Interstitial F in CaNbB4 in P6/mmm was studied in DFT (r2SCAN), where its interstitial fluorine binding energy equals 1.44 eV, its effective volume of one added fluorine atom equals 11.9 Å^3 and its total magnetic moment of the cell with one extra F atom relative to the pristine cell equals 0.00 μ_B.

Within r2SCAN+rVV10, interstitial F in wurtzite CdTe in P63mc (remark: may include the filling of a band) is found to have an interstitial fluorine binding energy of 1.87 eV.

Within r2SCAN+rVV10, F_{i} in In4As3P in Pmm2 (remark: may include the filling of a band) is found to have an interstitial fluorine binding energy of 2.47 eV.

Within DFT (r2SCAN), F_{i} in Zr2HfN4 in Cmcm (remark: may include the filling of a band, with the framework broken) is found to have an interstitial fluorine binding energy of 2.36 eV.

Within DFT (r2SCAN), F_{i} in Pt3Ge2 in Pnma is found to have an interstitial fluorine binding energy of 0.97 eV, an effective volume of one added fluorine atom of 15.8 Å^3 and a total magnetic moment of the cell with one extra F atom relative to the pristine cell of 0.00 μ_B.

Within DFT (r2SCAN), F_{i} in CrB-type YSi is found to have an interstitial fluorine binding energy of 4.43 eV, an effective volume of one added fluorine atom of 7.0 Å^3 and a total magnetic moment of the cell with one extra F atom relative to the pristine cell of 0.00 μ_B.

Within DFT (r2SCAN), interstitial F in GdZrCu4Si4 in P4/mmm (remark: with the framework broken) is found to have an interstitial fluorine binding energy of 0.82 eV.

F_{i} in NbScP in Pnma was studied in DFT (LDA), where its interstitial fluorine binding energy equals 3.76 eV, its effective volume of one added fluorine atom equals 8.6 Å^3 and its total magnetic moment of the cell with one extra F atom relative to the pristine cell equals 0.00 μ_B.

Interstitial F in HfZr5N5 in C2/m was studied in DFT (r2SCAN), where its interstitial fluorine binding energy equals 3.06 eV, its effective volume of one added fluorine atom equals 3.0 Å^3 and its total magnetic moment of the cell with one extra F atom relative to the pristine cell equals 0.00 μ_B.

Within DFT (r2SCAN), interstitial F in Co14Al in P42/mnm (remark: with a doubt in its output, with the framework broken) is found to have an interstitial fluorine binding energy of -0.11 eV.

Within DFT (r2SCAN), F_{i} in NiTiP in Pnma is found to have an interstitial fluorine binding energy of -0.08 eV, an effective volume of one added fluorine atom of 12.3 Å^3 and a total magnetic moment of the cell with one extra F atom relative to the pristine cell of 0.00 μ_B.

Within r2SCAN+rVV10, F_{i} in Cu3AsTe4 in I-42m is found to have an interstitial fluorine binding energy of 2.01 eV, an effective volume of one added fluorine atom of 4.2 Å^3 and a total magnetic moment of the cell with one extra F atom relative to the pristine cell of 0.00 μ_B.